According to CHGNet 0.3.0+D3(BJ) (machine-learned potential), LiHgBr$_{3}$ in C2/m (biaxial ε$_{∥}$ = +1%, (001) plane) (remark: without LO-TO splitting) has a top optical phonon of 217 cm-1. According to r2SCAN, Pb3Sn2SeTe4 in R-3m has a calculated smallest direct gap of 0.585 eV. According to PBEsol, Pd5SbGe in P4/mmm has a density of states within about 0.2 eV of the Fermi level of 0.369 states/eV per atom, a shear modulus (Hill average) of 51.03 GPa, a Young's modulus (Hill average) of 139.4 GPa, an elastic constant C11 of 225.9 GPa, an elastic constant C12 of 157.5 GPa and an elastic constant C13 of 139.4 GPa. According to PBEsol+SOC, Li$_{3}$Ru in P6$_{3}$/mmc (in the Mg$_{3}$Ru lattice) has a net moment of 0.28 μB/atom. At the HSE06+D3 level, HP1-SiS$_{2}$ in P2$_{1}$/c (uniaxially strained by +2.4% along [010], zero transverse strain) shows a calculated band gap of 4.40 eV. At the r2SCAN level, Sr$_{4}$GeTeI$_{2}$ in P2/m (uniaxially strained by +3% along [100], zero transverse strain) (remark: without LO-TO splitting) shows a top optical phonon of 161 cm-1. At the r2SCAN level, CsNaPdH2 in R3m shows a mean electron mass of 0.79 m_e. According to mBEEF, Ga5Al3N7Sb in P3m1 has a density of states within about 0.4 eV of the Fermi level of 0.068 states/eV per atom. At the PBEsol level, Ni$_{8}$Al$_{3}$C in P422 shows a density of states within about 0.4 eV of the Fermi level of 0.690 states/eV per atom, a shear modulus (Hill average) of 34.66 GPa, a Young's modulus (Hill average) of 96.92 GPa, an elastic constant C11 of 240.8 GPa, an elastic constant C12 of 191.2 GPa and an elastic constant C13 of 116.5 GPa. At the HSEsol level, MgScNO in P4/mmm shows a calculated band gap of 1.88 eV. According to r2SCAN, BaSr$_{3}$CaO$_{5}$ in Cm has a density of 4.994 g/cm³, a mean distance to the nearest neighbour of 2.496 Å, a lattice constant a of 12.17 Å, a lattice constant b of 3.638 Å, a lattice constant c of 8.980 Å and a β of the conventional cell of 119.5 °. According to N12, KIn$_{2}$TaSe$_{4}$ in I$\bar{4}$2m has a mean electron mass of 1.11 m_e.